Mo (Im-3m, cubic), Cu-Cl complex formed by replacing two Mo atoms with one Cu and one Cl, 108-site supercell, 2.40 Å apart on lattice sites 2.73 Å apart, no shared host neighbours; r2SCAN meta-GGA; minimum Cl-Mo distance 2.57 Å; Cl off-site displacement 0.61 Å